DFT results

r2SCAN-D4//PBE0-D3(BJ) gives gaseous [FeI2]2 (remark: a ground state's spin is unsure) an energy of the nonet relative to the singlet of 22.1 kJ/mol.